perovskite BaTiO3 with 1 C for Ti in 8 formula units, stress-free, space group R3m, pseudocubic axes a ≤ b ≤ c | r²SCAN+rVV10 (remark: not checked against measurements; functionals give different forms of the perovskite cell; includes local shifts around the defects) | mean polar displacement of Ti along a: 0.122 Å | mean polar displacement of Ti along b: 0.122 Å | mean polar displacement of Ti along c: 0.122 Å
V_O near the interface of orthorhombic Hf0.5Zr0.5O2 with its (100) face on amorphous Al2O3, 3.4 Å from interface 1 in a-Al2O3, coordinated by 3 Al | HSE06 (remark: one site in one model; the defect moves or rebonds away from this site; a lower structure may be missing; this method missed its lab check) | transition level above valence band of orthorhombic Hf0.5Zr0.5O2 (+2/0): 4.66 eV | transition level below conduction band of orthorhombic Hf0.5Zr0.5O2 (+2/0): 0.91 eV | transition level above valence band of amorphous Al2O3 (+2/0): 4.20 eV | transition level below conduction band of amorphous Al2O3 (+2/0): 1.24 eV
InGaZnO4 in the amorphous state, O atom (bonded to 3 In and 1 Zn; 3.13 Å from the defect) at an O vacancy with one H 2.2 Å away (charge -1; as H on metal; the missing O was bonded to 1 In, 1 Ga and 1 Zn; the metals nearest to the vacant site are In at 1.6 Å, Ga at 1.7 Å, Zn at 2.5 Å, Zn at 2.7 Å and Ga at 3.7 Å) | r²SCAN (remark: not checked against measurements; a learned potential made the glass; metals trap two of the electrons, and in HSE06 such forms are almost never as stable as charge +1; without the cell's charged background, about 0.2 eV higher per unit of positive charge; with the core hole its sign may differ) | initial-state O 1s binding-energy shift (relative to its element's mean in the defect-free film): 0.28 eV | initial-state O 1s binding-energy shift (relative to the same atom without the defect): 0.01 eV
interstitial oxygen close to the interface of o-Hf0.5Zr0.5O2(100) with amorphous SiO2, 0.4 Å into the orthorhombic Hf0.5Zr0.5O2 from interface 1, bonded to 1 Hf + 2 O at charge +2, bonded to 1 Hf + 1 Si + 1 Zr at charge -2 | HISS (remark: one site in one model; the defect moves or rebonds away from this site; its depth differs with its charge; the same calculation in HSE06 missed its lab check) | effective correlation energy U (charge +1): 0.17 eV | effective correlation energy U (charge 0): 1.16 eV
In2O3 (cubic, Ia-3) with 4.17% Se occupancy of the O sublattice (1.9×10²¹ cm⁻³), neutral dopants arranged periodically, fixed undoped r2SCAN cell, without spin-orbit interaction | r²SCAN (remark: not checked against measurements) | shift on doping of the lowest level into which the valence band edge splits: -0.135 eV | spectral weight of the lowest level into which the valence band edge splits: 19 % | shift on doping of the second-lowest level into which the valence band edge splits: -0.011 eV | spectral weight of the second-lowest level into which the valence band edge splits: 62 % | shift on doping of the third-lowest level into which the valence band edge splits: 0.683 eV | spectral weight of the third-lowest level into which the valence band edge splits: 7 %
SiC in P63mc, recoiling Si atom, 4H polytype, on one of the polytype's inequivalent sites, bonded to 4 C, 192-atom cell at 0 K, kicked about 3° off [11-20], 37° from pointing at a bonded neighbour, on a line that passes 0.2 Å from the Si atom 3.1 Å ahead, one trajectory after a recoil of 56.3 eV | RPBE on r²SCAN geometries (remark: not checked against measurements) | energy stored in the relaxed damage: 11.05 eV
B-Nb2O5 in C2/c, Se on O's site, on the 8f site with 2 Nb neighbours at a mean 1.94 Å | r²SCAN | unpaired electrons (charge +6): 0.0 | unpaired electrons (charge +5): 1 | unpaired electrons (charge +4): 0.0 | unpaired electrons (charge +2): 0.0 | unpaired electrons (charge 0): 0.0 | local moment on the Se atom (charge +5, in its PAW sphere): 0.35 μB
SiH3Cl* → SiH2Cl* + H* step on CsCl-type RuSi(110) with Ru/Si termination and a CO precoverage of 6.2 nm⁻², cell cross-section 0.97 nm^2 | RPBE//rev-vdW-DF2 (remark: not checked against measurements; it may split as it lands) | reaction energy (each species adsorbed separately): -0.26 eV
first transition state in the aqueous oxidation of the Ge-H bond of Ge(SiH3)(OH)2-H (a cluster model of SiGe) by H2O2, 3 further explicit waters, etchant at 1 mol/L, multistep oxidation; at this point: Ge-O forms and 2 H transfers | B3LYP-D4/C-PCM | Ge-H distance (bond to the leaving group): 1.538 Å | magnitude of the imaginary frequency: 736 cm-1 | Ge-O distance (forming bond): 2.133 Å | angle between the forming bond and the bond to the leaving group: 80 degrees
H-doped In2O3 (Ia-3, 4.8×10²⁰ cm⁻³, 1.04% of O sites substituted), neutral dopants arranged periodically, fixed undoped r2SCAN cell, without spin-orbit interaction | LAK on r²SCAN geometries (remark: not checked against measurements) | shift on doping of the lowest level into which the valence band edge splits: -0.141 eV | spectral weight of the lowest level into which the valence band edge splits: 8 % | shift on doping of the second-lowest level into which the valence band edge splits: -0.002 eV | spectral weight of the second-lowest level into which the valence band edge splits: 90 %
TaN in P-62m, Li migration by the vacancy mechanism, on Ta's site, paired with a vacancy of Ta | r²SCAN (remark: not checked against measurements; may not be converged with the cell's size; a structure wasn't relaxed in its final electronic state) | solute-vacancy binding energy (positive if they attract): -0.57 eV
reaction Ru(hfac)2(CO)2* → Ru(hfac)2(CO)* + CO* on Ru(0001) precovered with 3.8 CO per nm², 1.59 nm² cell, hfac: hexafluoroacetylacetonate | harmonic transition-state theory on RPBE//rev-vdW-DF2 (remark: any barrier to entering the layer is left out; may be too fast, as any rise to the separated fragments isn't counted) | log10 of the reaction probability per collision from the gas (300 °C, if the layer doesn't block it): -22.8
a-In-Zn-O (cation ratio In:Zn = 5:1), O atom (neighbours In at 2.09 Å (which has 4 O), In at 2.13 Å (4 O), In at 2.26 Å (6 O), In at 2.34 Å (6 O); 2.61 Å from the defect) at an O vacancy (charge +2; the missing O was bonded to 3 In and 1 Zn; nearest metals Zn at 2.5 Å, In at 2.6 Å, In at 2.7 Å, In at 2.7 Å and In at 3.0 Å), broadening of 1 eV, energy axis shifted so the ZnO peak matches experiment | r²SCAN with half a core hole (remark: not checked against measurements; a learned potential made the glass) | peak cross-section of the O K-edge absorption (1st of 2 peaks): 1.16 Mb | peak cross-section of the O K-edge absorption (2nd of 2 peaks): 0.93 Mb
RuAl in Pm-3m, Ga diffusing by the vacancy mechanism, Ru sublattice, paired with V_Ru, rich limits at the elemental references or the onset of spontaneous vacancy formation, other compounds not considered | optB86b-vdW on r²SCAN geometries (remark: the same calculation in r2SCAN missed its lab check; an upper bound; diffusion in real samples may be far faster) | activation energy of diffusion with equilibrium vacancies (Ru-rich): 3.80 eV | activation energy of diffusion with equilibrium vacancies (Al-rich): 2.54 eV
aqueous-phase [Ge(C4H4O5)(OH)3]−, trigonal bipyramidal, singlet, ligand bound by 1 alcohol O and 1 carboxyl O, protonated at carboxyl O; ligand, in any protonation state: L-malate | B3LYP-D4/C-PCM with no outer waters | O-H bond length of the most positive H: 0.970 Å | zero-point energy: 340.0 kJ/mol | coordination number of Ge: 5
GaP, N–O defect pair (NP–OP), charge 0, spin 1/2, about Cs symmetry, nucleus: P with 4 Ga at 2.36 Å, 6.02 Å from the atom with the most spin, mean of 2 alike | PBEsol on HSE06 geometries | net spin on the atom (in its Voronoi cell): 0.016 electrons